Crystal	Space group	Case	Method	Remark	Result
arsenic triselenide (As₂Se₃)	C2/m, No. 12	substitutional O on the Se site, at the 4i position with 3 As nearest neighbours at 2.64 Å on average	r2SCAN+rVV10	-	Bader charge of the O atom in charge state 0 -1.12 e; Bader charge of the O atom in charge state -2 -1.13 e
O on N's site in a stack of amorphous HfO2 and amorphous SiO2 between TiN(001) electrodes with 1.7 more O per nm²	-	in the electrode's outer plane at interface 1 (with the amorphous HfO2), at a site bonded to 5 Ti, 8.6×10¹³ per cm²	LAK	one site in one model	q_B(O), the net Bader charge -1.41 e